Calculations on acidic In–O hydrolysis (cluster: InF2(H2O)-OIn(OH)2(H2O), model for: In2O3, etchant: aq. H3O⁺) (3 further explicit waters, etchant at 1 mol/L, hydrolysis) with r²SCAN-D4/SMD//B3LYP-D4 (remark: this method missed its lab check; the metal has fewer neighbors than in many solids, so may react far more easily than its film; the metal may hold too few waters; ωB97M-V's barriers on metals are below measured ones; forms with a further bridge, which can be much lower, were left out) yield a maximum Gibbs energy rise from the reactants or any minimum to a later transition state at 25 °C of 46.6 kJ mol⁻¹.

With DFT (r2SCAN), we obtain for an O atom (bonded to 1 In and 3 Zn; 1.74 Å from the defect) at interstitial H (charge -1; as a hydroxyl; nearest metals Zn at 2.4 Å, Zn at 2.4 Å, Zn at 2.4 Å, Zn at 2.4 Å and In at 2.5 Å) in In-Zn-O in the amorphous phase (In:Zn at. ratio 1:2) (remark: not checked against measurements; a learned potential made the glass; it may ionize in a larger cell; metals trap two of the electrons, and in HSE06 such forms are almost never as stable as charge +1; without the cell's charged background, about 0.2 eV higher per unit of positive charge; with the core hole its sign may differ) an initial-state O 1s binding energy relative to the average for oxygen in the defect-free film of -0.49 eV and an initial-state contribution to the O 1s binding energy shift, referenced to the same atom with no defect present of 0.03 eV.

With DFT (r2SCAN), we obtain for the Cl-F pair (Cl off-centre on a vacant Ru site and F off-centre on a vacant Ru site) in Ru (space group No. 194) (96-site cell, pair separation 2.58 Å (lattice sites 2.71 Å apart), no host neighbours in common, CN(Cl–Ru) = 4, CN(F–Ru) = 3) (remark: this method missed its lab check on indium's pairs in Cu and Ag; may include binding to the vacancies beside the guests) a binding energy (positive for attraction) of 1.394 eV.

Calculations on the gas-phase insertion MoH2(EtCp)2 + SiF2 → MoH(SiHF2)(EtCp)2 with r²SCAN-D4//ωB97X-D3(BJ) (remark: the same calculation in ωB97M-V missed its lab check on activation energies; part of the path wasn't followed, so the barrier may be higher) yield a H(TS) − ΣH(isolated reactants) at 298 K for the singlet path of -1.1 kJ mol⁻¹.